DFT results

r2SCAN+rVV10 run on bare W(110), WOCl4 adsorbed, 1.13 nm² cell (remark: the adsorbed molecule has a nearly broken bond) finished: interatomic distance of the closest molecule–surface tungsten–tungsten pair = 2.63 Å, closest approach of the molecule's O to any surface W atom = 2.06 Å, closest approach of the molecule's Cl to any surface W atom = 2.44 Å, largest W-O bond stretch on adsorption = 25 %, Bader charge of the adsorbate = -1.97 e